First-principles data

Q: What does r²SCAN ΔSCF give for a Zr atom (bonded to 6 O at 2.04 to 2.25 Å; 3.4 Å from the defect's centre; 3.1 Å into the orthorhombic Hf0.5Zr0.5O2 from the electrode's outer plane that the polarization points towards) at C on O's site (in the electrode's outer plane that the polarization points towards) in a stack of orthorhombic Hf0.5Zr0.5O2 between W(001) electrodes with 6.0 more O per nm² (remark: atoms' shifts narrowly missed their lab check; one small model of the interface; the stack has a lower, rebuilt form; atoms move off their sites; a final state screened by an electron from the metal, up to 1 eV under the poorly screened one; the oxide's binding energies are probably too high)?
A: The Zr 3d binding energy relative to gas-phase ZrF4 (solid referenced to the Fermi level, gas to the vacuum level) is -9.25 eV.

Task: estimate the PBEsol ΔSCF on r²SCAN geometries result for a Zr atom (bonded to 6 O at 2.07 to 2.33 Å and 1 N at 2.35 Å; bonded to the added N; 3.0 Å into the monoclinic ZrO2(010) from the electrode's outer plane) at N on O's site (0.7 Å outside the electrode's outer plane) in a stack of m-phase ZrO2(010) film between TiN(001) contacts with 5.5 added oxygen atoms per square nanometer (remark: atoms' shifts narrowly missed their lab check; one small model of the interface; includes a wider rearrangement of the stack; atoms move off their sites; a final state screened by an electron from the metal, up to 1 eV under the poorly screened one; the oxide's binding energies are probably too high).
Answer: Zr 3d binding energy relative to gas-phase ZrF4 (solid referenced to the Fermi level, gas to the vacuum level) -9.17 eV